Simulation summary

rhombohedral BInSc<sub>3</sub> in R-3m, No. 166, C<sub>B</sub> center, 1 out of 7
functional: PBE
remark: doubtful
density of states within about 0.4 eV of the Fermi level: 0.765 states/eV per atom

hexagonal MoSe<sub>2</sub>Te<sub>2</sub>W in P-6m2, No. 187, Sb<sub>Se</sub> center, 1 out of 8
functional: LDA
remark: doubtful: it includes the strain energy of another functional's geometry
substitution energy: 1.58 eV